DFT results

| formula | symmetry | functional | result |
|---|---|---|---|
| calcium mercury oxide Ca2HgO3 | R-3m, No. 166 | r²SCAN | CBM effective mass 0.80 m₀ |
| AgScSnS4 | Imma | HSE | calculated lowest direct bandgap 0.925 eV |